Simulation summary

diffusion of Ta along the (101̄3)[12̄10] symmetric tilt GB in hcp Ru by RPBE (remark: the same calculation in r2SCAN missed its lab check) → migration energy of the Ta–vacancy pair on Ru sites along [12̄10] 1.36 eV, migration energy of the Ta–vacancy pair on Ru sites along [303̄2̄] 2.83 eV